Simulation summary

[GGA-PBE] Cd3Zn3Se2Te4 (P3m1), +1% uniaxial strain along [1-100]: cell length a = 4.440 Å, c = 21.65 Å, density = 5.437 g/cm3, mean nearest-neighbour (NN) spacing = 2.647 Å, shortest bond length from Te to its first coordination sphere = 2.659 Å, distance from tellurium to the furthest atom in its first coordination sphere = 2.847 Å
[GGA-PBEsol] GeHfSiTi (Pm), under biaxial strain of -3% in the (001) plane: cell length a = 5.015 Å, cell parameter along the b axis = 3.567 Å, c = 7.438 Å, density = 8.648 g/cm3, mean nearest-neighbour (NN) spacing = 2.500 Å, shortest bond length from Hf to its first coordination sphere = 2.567 Å